{"formula": "Al3P2Sb", "sg": "I-4m2", "case": "ε_[001] = +1%, uniaxial", "xc": "PBEsol", "softest optical mode frequency at q = 0 (negative if unstable) [1/cm]": 78.27, "orientation-averaged phonon thermal conductivity at 300 K [W/(m K)]": 26.32, "phonon thermal conductivity κph in the plane normal to c at 300 K [W/(m K)]": 30.77, "orientation-averaged phonon thermal conductivity at 300 K for isotopically pure material [W/(m K)]": 26.66}
{"formula": "K3AlP2", "sg": "Ibam", "case": "biaxial ε∥ = +2.4%, (001) plane", "xc": "r2SCAN+D4", "remark": "doubtful", "static εr": 10.3}
{"formula": "B4PAsSb2", "sg": "Pmm2", "case": "at 2 GPa", "xc": "B3PW91", "computed Eg^dir [eV]": 1.407}
{"formula": "Cs2Pd3Se4", "sg": "Fmmm", "xc": "HISS", "computed Eg^dir [eV]": 2.591}